compound & space group & system & theory & remark & result \\
\hline
clean Si(111)-2x2, adatom model & - & reaction Sb(CH3)3(g) → Sb(CH3)2* + CH3* (dissociative adsorption; Sb(CH3)2 goes to the Si rest atom and CH3 to the Si adatom) at an adatom and the nearest rest atom (bare Si and bare Si), in-plane supercell area 1.54 nm² & rev-vdW-DF2//r2SCAN+rVV10 & r2SCAN+rVV10 missed its lab check on barriers; a spin crossing wasn't calculated; the path was followed in a higher electronic state & ΔE$_{TS}$ with reactants at infinite separation as reference -0.09 eV; energy barrier of the reverse step 2.27 eV \\
zincblende zinc monoselenide & F$\bar{4}$3m, no. 216 & Li$_\text{Zn}$, most stable geometry for each charge state & DD-r2SCAN & not checked against measurements & one third of the trace of the isotropic elastic dipole tensor, Tr(P)/3, in the -1 charge state with the Fermi energy at the valence-band edge (positive if the defect expands the lattice) -0.4 eV \\
elementary step CH$_{2}$C(O)CHC(CH)O* → CH$_{2}$CCHC(CH)O* + O* at the Al/Ru-terminated (110) surface of RuAl & - & - & r2SCAN+rVV10//rev-vdW-DF2 & the same calculation in rev-vdW-DF2 missed its lab check; the slab's lower magnetic state isn't used & transition-state energy relative to the adsorbed reactant 0.80 eV \\
adsorbate-free Cu (100) facet & - & surface Cu atom (bonded to 8 Cu, and to C and W of the adsorbate; 0.1 Å above the adsorbate-free surface's top heavy atom; one of 4 alike) beside reacted W(CO)6 (split into C5O5W (on Cu) and CO (on Cu)), adsorption density 0.99 nm⁻² & r2SCAN on r2SCAN+rVV10 geometries & other products may be lower & ground-state q$_{Bader}$(Cu) 0.04 e; Bader atomic charge q(Cu) in the core-hole final state, hole charge counted 0.53 e \\
Nb$_{3}$Al (triniobium aluminide) & Pm$\bar{3}$n, no. 223 & unsupported (100) film with a thickness of 1.5 nm, made, 11 atomic planes, Al/Nb termination top and bottom & RPBE on rescaled r2SCAN geometries & not checked against measurements & per-atom excess energy E$_{exc}$ vs. bulk (0 K, extra atoms vs. Al metal) 0.256 eV per atom; E$_{excess}$/A$_{nominal}$ at 0 K (surplus atoms vs. metallic Al) 1.72 J/m2 \\
HfSiO$_{4}$ (amorphous) & - & reaction Si-O + HCl → Si-Cl + H-O of one molecule with one Si-O bond, at a typical 1.65 Å Si–O bond (attacked Si with CN = 4 to O, leaving O bound to 1 Si + 2 Hf, angles 125° and 137° to the bond), initial state with the molecule next to it & r2SCAN+rVV10 & a learned potential made the glass & Bader atomic charge Q of the attacked silicon centre 3.24 e; partial charge (Bader) on the leaving O -1.48 e; net Bader charge on the reacting molecule's Cl -0.37 e; Bader charge q(H) of the transferred atom 0.36 e \\
chlorinated rutile TiO2(110), with 2.6 terminal Cl and 2.6 bridging Cl per nm² & - & etch step *TiCl2 + HF(g) → *TiCl2-F + H (on 1 O), where F is shared with Ti (HF splitting its H-F bond), at a site where one Ti atom starts bonded to O at 1.83, O at 1.84, O at 1.96, O at 2.01, Cl at 2.47, Cl at 2.50 Å, 1.15 nm² cell & ωB97M-V//r2SCAN+rVV10 & not checked against measurements; includes the strain of a crowded layer; sensitive to the slab's thickness & energy of adsorption before the reaction step (negative if bound) -0.90 eV \\
amorphous indium-zinc oxide (1:5 In:Zn) & - & Zn atom (bonded to 3 O and 1 H; to 4 O without the defect; 1.68 Å from the defect) at an O vacancy with one H 4.0 Å away (charge -1; as H on metal; the missing O was bonded to 4 Zn; the metals nearest to the vacant site are In at 1.9 Å, Zn at 2.0 Å, Zn at 2.0 Å, Zn at 2.0 Å and In at 3.2 Å) & LAK on r2SCAN geometries & such values missed their lab check; a learned potential made the glass; it may ionize in a larger cell; metals trap two of the electrons, and in HSE06 such forms are almost never as stable as charge +1 & QCC C_Q for Zn-67 13.3 MHz \\
gaseous YCl2(NHtBu) & - & name: (tert-butylamido)dichloroyttrium & ωB97M-V without VV10//ωB97X-D3(BJ) & not checked against measurements & mean static electronic polarisability 18.7 Å3 \\
a-In$_{2}$O$_{3}$ & - & In atom (bonded to 6 O at 2.05 to 2.32 Å), melt-quench model no. 5, without defects & HSE06 on r2SCAN geometries & such values missed their lab check, which had only other elements; a learned potential made the glass & C_Q (e²qQ/h) of ¹¹⁵In -157 MHz \\
amorphous MgAl2O4 & - & one N2 molecule & transition-state theory on PBE0-D3(BJ) on r2SCAN+rVV10 geometries & not checked against measurements; a learned potential made the glass; uncertain by an order of magnitude or more; a real film may be far more permeable; in some cells a lower path may be missing, or what the saddle joins is unconfirmed, or the top is approximate, as no saddle converged, or the gas is partly an ion, which semilocal DFT favours & dilute-gas permeability at 25 °C (log10 of the value in mol/(m s Pa), median of 5 cells) -82.6; dilute-gas permeability at 200 °C (log10 of the value in mol/(m s Pa), median of 5 cells) -57.8; dilute-gas permeability at 400 °C (log10 of the value in mol/(m s Pa), median of 5 cells) -45.2 \\
Ge dangling bond (backed by two Si and one Ge) with added SH near the interface of SiO2 on relaxed Si0.25Ge0.75(001) & - & in the Si$_{0.25}$Ge$_{0.75}$, 1.4 Å away from interface 1 & HSE06 & one site in one model; the site was built around H, so may be tight; a lower structure may be missing; its depth differs with its charge; not checked against measurements & passivation reaction energy (negative if exothermic) exchanging atoms with orthorhombic S8 and H2 molecules (Fermi level at mid-gap of Si0.25Ge0.75) -0.62 eV; H$_{2}$S-based passivation reaction energy with 1/2 H$_{2}$ by-product (negative if exothermic), Fermi energy at mid-gap of Si$_{0.25}$Ge$_{0.75}$ -0.19 eV \\
dissociation of adsorbed Ir(CH$_{2}$CHCH$_{2}$)$_{3}$ into adsorbed Ir(CH$_{2}$CHCH$_{2}$)$_{2}$(CH$_{2}$CCH$_{2}$) and H on NH-precovered Ir(111) (5.6 NH per nm²) & - & slab cell with a surface area of 1.61 nm² & optB88-vdW//rev-vdW-DF2 & the same calculation in rev-vdW-DF2 missed its lab check on clean surfaces' barriers; the layer has a lower arrangement that the search missed; the search may have missed a lower arrangement of the layer; any barrier to entering the layer is left out & energy of the activated complex relative to the reactant in the gas phase 0.04 eV \\
SiCl4 adsorbed on Si-terminated tetragonal MoSi2(112) precovered with 4.0 PF3 per nm² & - & 1.24 nm² cell & rev-vdW-DF2 & the surface itself rearranges; the layer rearranges into a lower form than its reference; an adsorbed state may be short-lived; the layer has a lower arrangement that the search missed; the search may have missed a lower arrangement of the layer & q$_{ads}$ (Bader) 0.02 e; ΔΦ (after minus before adsorption) 0.04 eV; highest adsorbate normal-mode frequency (harmonic approximation) 592 1/cm \\
TS2 for Si–N cleavage in Si(CH$_{3}$)$_{2}$(NH$_{2}$)-NHSiH$_{3}$ (SiCN cluster model) by H$_{3}$PO$_{4}$ + H$_{3}$O⁺ in water & - & 3 further explicit waters, etchant at 1 mol/L, its parts already together, associative path; at this point: H transfer & B3LYP-D4/C-PCM & - & length of the Si–N bond to the leaving group 1.801 Å; abs(ν$_{imag}$) 354 1/cm \\
cuprite dicopper oxide & - & H$_\text{i}$–Na$_\text{Cu}$ pair, charge +1, atom: O with 1 H at 0.98 Å, 3 Cu at 1.90 to 1.96 Å and 1 Na at 2.32 Å, 1.0 Å from the defect & PBEsol ΔSCF on r2SCAN geometries & such values missed their lab check & binding-energy shift of the O 1s photoemission peak from its position in the defect-free material 2.10 eV \\
bare monoclinic HfO2(-111) & - & one impact of a neutral 25 eV Ar atom, incident at 75° from the normal, on a line that passes 1.67 Å from Hf 0.9 Å below the top and 1.94 Å from O 0.4 Å below the top, slab at 0 K, depths below the host's highest atom, negative above it & r2SCAN molecular dynamics & the total energy wasn't well conserved; one trajectory, not a mean & slab kinetic energy at 170.4 fs 0.96 eV; slab kinetic energy at 211 fs 0.89 eV \\
2×1-reconstructed clean Si(001) surface at +3.0% biaxial in-plane strain & - & neutral In atom on Si's site, in-plane supercell area 2.51 nm² & RPBE//r2SCAN+rVV10 & r2SCAN+rVV10 missed its lab check; a bare dimer is flat rather than buckled in some state; a structure isn't fully relaxed; on this stretched face a flat dimer may be lower; the reference has a trapped carrier, so it depends on that one's depth & segregation energy to the first (top) atomic layer from the 9th (negative = energetically favored) -1.70 eV; segregation energy from the ninth to the third atomic layer (between the dimer rows), negative if favourable -0.66 eV; ΔE$_{seg}$ (L9 → L6), <0 favourable -0.11 eV \\
(0001)-oriented LaF$_{3}$ surface & - & ligand transfer F* + BCl3 → Cl* + BFCl2, which hands Cl to a top La atom (originally bonded to 9 F; already with 1 Cl in place of as many F), 1.33 nm² slab cell & transition-state theory on rev-vdW-DF2//r2SCAN+rVV10 & r2SCAN+rVV10 missed its lab check on barriers; a lower path may exist; other bonds change too & lg(r/s⁻¹) per free surface site at 350 °C, starting from the gas at a pressure of 1 Torr 4.1; log10 of the kinetic constant in s⁻¹ for the adsorbed molecule passing over the barrier at 150 °C 6.2; log10 of the kinetic constant in s⁻¹ for the adsorbed molecule passing over the barrier at 250 °C 7.5; log10 of the kinetic constant in s⁻¹ for the adsorbed molecule passing over the barrier at 350 °C 8.4 \\
α-aluminium oxide & - & Cu$_\text{i}$–Ga$_\text{Al}$ pair, charge 0, spin 1/2, about C3 symmetry, nucleus: O with 3 Al at 1.80 to 1.90 Å and 1 Cu at 2.16 Å, 2.31 Å from the atom with the most spin, mean of 3 alike & DD-PBE0 on HSE06 geometries & this charge is never the stable one & isotropic ¹⁷O hyperfine constant A$_{iso}$ -148 MHz; anisotropic part b of the ¹⁷O hyperfine interaction (A∥ = a$_{iso}$ + 2b) -17.8 MHz; ¹⁷O quadrupole coupling constant -2.10 MHz; net spin within the atom's Voronoi cell 0.112 electrons \\
heavily Si-doped GaAlAs$_{2}$ (P-4m2) with 3.12% substitution on the Al sublattice (3.4×10²⁰ cm⁻³) & - & ordered alloy, periodically repeated neutral dopants, lattice constants fixed at the undoped r2SCAN values, no SOC & TASK on r2SCAN geometries & not checked against measurements & free electrons per dopant 1 \\
zinc-blende InP & F-43m & Fe on In's site, neutral, 5 unpaired electrons & PBEsol (partly with r2SCAN force constants) + T-matrix & not checked against measurements; leaves out scattering by the defect's spin or reorientation & lowest phonon scattering resonance frequency (sharp or broad) from phase-shift analysis 2.8 THz \\
amorphous In-Ga oxide (In:Ga = 3:1) & - & O atom (neighbours Ga at 1.87 Å (which has 5 O), In at 2.17 Å (5 O), In at 2.21 Å (6 O), In at 2.30 Å (5 O); 2.55 Å from the defect) at an O vacancy holding two H (charge 0; as two H on metals; the missing O was bonded to 3 In and 1 Ga; nearest metals In at 2.1 Å, Ga at 2.2 Å, In at 2.3 Å, In at 2.4 Å and In at 3.3 Å) & r2SCAN ΔSCF & not checked against measurements; a learned potential made the glass & core-electron binding energy shift ΔCEBE of O 1s from the O mean in the defect-free film -0.13 eV \\
antimonselite (antimony(III) selenide) & - & Li$_\text{Sb}$, Wyckoff position 4c, coordinated by 6 Se at an average distance of 2.95 Å & DD-RSH-CAM & - & (0/2-) thermodynamic transition level above the valence band edge 0.40 eV; (0/2-) thermodynamic transition level below the conduction band edge 0.97 eV \\
gaseous AlH(iBu) & - & name: hydrido(isobutyl)aluminium & binary-encounter-Bethe (BEB) theory on G0W0 levels//ωB97X-D3(BJ) & not checked against measurements & electron energy at the peak of the ionisation cross section 65 eV \\
*Al(CH$_{3}$)Cl$_{2}$ → *Al(CH$_{3}$)Cl + *Cl over Co(0001) & - & - & harmonic transition-state theory on r2SCAN+rVV10//rev-vdW-DF2 & the same calculation in rev-vdW-DF2 missed its lab check on barriers; a bond is so stretched that an adsorbate may be little more than its pieces; further bonds break past the saddle & log₁₀ of the forward rate constant k$_{f}$ (s⁻¹) at 200 °C 12.5; log₁₀ of the forward rate constant k$_{f}$ (s⁻¹) at 300 °C 12.4; log₁₀ of the forward rate constant k$_{f}$ (s⁻¹) at 400 °C 12.4 \\
a Si dangling bond (backed by two Si and one O) near the interface of HfSiO4 on Si(001) & - & 0.6 Å into the Si from interface 2, the lower (001) face of Si against HfSiO4, total charge 0, reaction: Si-Cl + H2O → Si-OH + HCl & r2SCAN+rVV10 & one path at one site in one model; more than one step, with one saddle converged; not checked against measurements & transition-state energy relative to the isolated neutral passivated site and gas-phase H$_{2}$O 0.39 eV \\
MoN & Pnma & Ge migration by the interstitial mechanism, axes b < c < a & r²SCAN & - & Q$_{B}$(Ge, TS) from Bader charge analysis 0.63 e; μ(Ge) at the transition state 0 Bohr magnetons; transition-state relaxation volume 23.3 Å3; shortest Ge-N interatomic distance at the saddle point 1.75 Å; shortest Ge-Mo interatomic distance at the saddle point 2.22 Å \\
wurtzite zinc monoxide & - & Sn$_\text{Zn}$–F$_\text{O}$ pair, most stable geometry for each charge state & HSE06 & the pair may not be bound; not checked against measurements & defect relaxation volume in charge state +3 at E$_{F}$ = E$_{VBM}$ 24.1 Å3; relaxation volume at charge +3, Fermi level at the bottom of the conduction band 31.9 Å3; formation energy shift per percent of tensile biaxial (001) strain, q = +3, at E$_{F}$ = E$_{V}$ -318 meV/%; rate of change of formation energy with axial tensile strain, stress applied along [100] only, charge +3, electron chemical potential at the valence band maximum -90 meV/% \\
fluorinated bixbyite Y$_{2}$O$_{3}$(111), with 9.3 F per nm² & - & etch step *YF3 + *O + HF(g) + HF(g) → *YF3-F + *O-H + HF(g) (HF splitting its H-F bond over YF3 and O, with a second HF as the proton's relay), A$_{cell}$ = 1.94 nm² & transition-state theory on RPBE//r2SCAN+rVV10 & not checked against measurements; the products lie above the transition state; the surface has many forms, and lower ones may exist & log base 10 of the per-second reaction rate constant of the adsorbed species at 25 °C -8.0; log base 10 of the per-second reaction rate constant of the adsorbed species at 250 °C 1.1; log base 10 of the per-second reaction rate constant of the adsorbed species at 600 °C 6.0 \\
amorphous In-Ga-Zn-O (In:Ga:Zn = 3:1:1) & - & O atom (bonded to 3 In, 1 Ga and 1 Zn; 3.99 Å from the defect) at an O vacancy holding one H (charge +1; as H on metal; the missing O was bonded to 4 In; nearest metals In at 2.1 Å, In at 2.3 Å, In at 2.3 Å, In at 2.5 Å and In at 3.1 Å) & r²SCAN & not checked against measurements; a learned potential made the glass; without the cell's charged background, about 0.2 eV higher per unit of positive charge; with the core hole its sign may differ & initial-state ΔBE(O 1s) vs. the O mean in the defect-free film 0.13 eV; initial-state O 1s core-level shift (CLS) from the same atom's binding energy in the pristine structure 0.05 eV \\
ZnInGaO$_{4}$ (IGZO) & R3m, no. 160 & As$_\text{Zn}$, ordered host, 1×10²⁰ defects per cm³ in charge state +3, at 300 K, within the RTA, excluding free-carrier scattering & r2SCAN + T-matrix and Boltzmann transport & this method missed its lab check on dopants that give free carriers; the defect's scattering is probably a little low; the real, disordered material conducts heat much less well & mean free path below which phonons carry 50% of the heat 280 nm \\